formula; symmetry; system; method; result
monoclinic K2Tl2IrO6; C2/m; -; DFT (r2SCAN); "magnitude of the Ir spin magnetic moment with spin-orbit coupling 0.44 μB; total spin magnetic moment with spin-orbit coupling 0.87 μB per formula unit"
tetragonal YMgSb2; P4/nmm; 121Sb Mössbauer resonance; r2SCAN+rVV10; mean isomer shift δ with respect to InSb 0.09 mm/s